crystal, system, method, remark, solute segregation energy to the energetically preferred site from a substitutional site in bulk RuAl (negative if bound) [eV]
Si substituting for Ru at the Σ3 (111)[1-10] symmetric tilt grain boundary in CsCl-type RuAl, one solute atom per 0.62 nm², r2SCAN, not checked against measurements, -1.38